Calculated properties

crystal; case; method; remark; log10 of the uptake selectivity for Cu(111) over SiO2 (ratio of rates) at 150 °C
pair of bare Cu(111) and, as its reference, amorphous SiO2 with 4.1 OH/nm²; "initial uptake of HfCl4 after the inhibitor acetic acid (100 Pa; a full layer wherever it stays), precursor gas at 10 Pa"; transition-state theory on rev-vdW-DF2//r2SCAN+rVV10 (no better than guessing on published processes); "this method missed its lab check on sticking probabilities; first steps on ideal surfaces, not a film's selectivity; one patch of a glass that a learned potential made; the slab has a lower form; this approach missed its lab check on selectivity; uptake on Cu(111) is rough; uptake on SiO2 may be too low"; 5.2